Calculated properties

Al(CH<sub>3</sub>)<sub>3</sub>Cl adsorbed on the Mo (111) facet by rev-vdW-DF2 (remark: some starts fell apart, so it may be short-lived) → net charge of the adsorbed species by Bader analysis -0.78 e, work function change upon adsorption at one adsorbate per 1.2 nm² 0.08 eV, ω<sub>max</sub> of the adsorbate (harmonic) 3035 cm^-1
CF<sub>2</sub> on the Ru(0001) surface covered by one monolayer of H occupying fcc threefold hollows, coverage 0.99 per nm², intact by r2SCAN+rVV10 (remark: at best metastable, as a reacted form is lower in r2SCAN+rVV10; a bond of the surface opens) → net charge of the adsorbed species by Bader partitioning -0.40 e, work function change upon adsorption 0.15 eV